DFT results

Task: estimate the HSE06//r²SCAN+rVV10 result for the reaction OH(surface) + 1/2 Br2(g) → Br(surface) + 1/2 O2(g) + 1/2 H2(g) on hydroxylated wurtzite ZnO(0001) bearing 5.6 μ-OH per nm², after Br replaced 3.7 OH per nm² (periodic surface cell, 1.08 nm² in area) (remark: not checked against measurements; the polar slab has an unscreened field).
Answer: mean differential reaction energy over the range from zero to this coverage 0.78 eV

Task: estimate the DFT (LDA) result for the P21/c monoclinic phase of ZrO2 with Mg dopants at 3.12% of cation sites and charge-neutralizing O vacancies at 1.56% of sites (epitaxially strained to the (111) plane of the polar phase at +3% biaxial strain, in its own lowest-energy orientation, single Zr31MgO63 SQS) (remark: not checked against measurements).
Answer: shortest lattice parameter of the pseudocubic cell 4.948 Å, intermediate pseudocubic lattice parameter 5.104 Å and longest pseudocubic lattice parameter 5.310 Å

Q: What does r²SCAN with spin–orbit coupling give for Ta3Ga2 (P4/mbm) (relaxed using the r2SCAN functional)?
A: The Fermi velocity averaged over the Fermi surface is 5.46 ×10⁵ m/s.

Task: estimate the rev-vdW-DF2 result for BHOCH(CH2N(CH3)2)(CH3) adsorbed on the Ni(111) surface.
Answer: shortest B–Ni bond length between adsorbate and surface 1.99 Å, shortest H–Ni bond length between adsorbate and surface 1.57 Å, shortest N–Ni bond length between adsorbate and surface 2.19 Å, B–H bond length in the adsorbate 1.39 Å, B–O bond length in the adsorbate 1.38 Å and O–C bond length in the adsorbate 1.44 Å

Q: What does DFT-HSE06 give for Y on Al's site near the interface of amorphous Al2O3 on amorphous In3GaZn2O8 (0.5 Å into the amorphous In3GaZn2O8 from interface 1, at a site bonded to 5 O) (remark: one site in one model)?
A: The total spin moment in charge state 0 is 0.00 μB, the length of the shortest bond formed by the Y atom, with O, charge state 0 is 2.076 Å and the IAO partial charge on Y (charge state 0) is 1.25 e.

Task: estimate the DFT-r2SCAN result for wurtzite Al0.75Sc0.25N co-doped with Zn (2.08% of cation sites) and Hf (2.08% of cation sites) (zero pressure, one Al34Sc12HfZnN48 SQS, single-domain state) (remark: not checked against measurements).
Answer: e33 2.15 C/m², e31 -0.67 C/m², e15 -0.27 C/m² and substrate-clamped piezoelectric coefficient (e31,f) -1.78 C/m²

Task: estimate the RPBE//rev-vdW-DF2 result for AlClF/CoAl(110) with mixed Al/Co termination (remark: the same calculation in rev-vdW-DF2 missed its lab check).
Answer: formation energy (reference phases: Al(s), HCl(g), HF(g), H2(g)) -3.34 eV

Task: estimate the r²SCAN+rVV10 result for a reorganized amorphous Al2O3 surface with fluorine after HF adsorption to a coverage of 0.9 nm⁻² (periodic surface cell, 1.11 nm² in area) (remark: a rebuilt layer, which a real surface needn't reach; one patch of a glass that a learned potential made).
Answer: Q_Bader (mean, before modification) of surface Al that ends up bonded to 1 added F 2.59 e, avg. Bader partial charge, surface Al carrying 1 added F, after modification 2.60 e, dbb(Al–O), mean over intact back bonds, before modification, surface Al bonded to 1 added F 1.821 Å and average length of the unbroken Al–O back bonds after surface modification, for surface Al atoms with 1 added F attached 1.808 Å